r2SCAN ΔSCF predicts that a substitutional carbon impurity at the oxygen site next to hydrogen at an interstitial site in corundum (alumina) (charge +1, atom: C with 1 H at 1.08 Å, 1 O at 1.71 Å and 4 Al at 1.99 to 2.22 Å, part of the defect) (remark: such values missed their lab check; less sure, as charge may have moved towards the hole) has a C 1s BE shift referenced to the carbon-on-aluminum defect with charge +1 of -7.12 eV and a final-state contribution to the C 1s core-level shift relative to C on the Al site in charge state +1 of -0.33 eV.
rev-vdW-DF2 predicts that SiCl2CH2CHCH2 dissociation into CH2CHCH2 and SiCl2 on the Ni-terminated (100) surface of δ-Ni2Si (lattice axes b < a < c) (remark: this method missed its lab check) has a transition-state energy relative to the adsorbed reactant of 0.93 eV.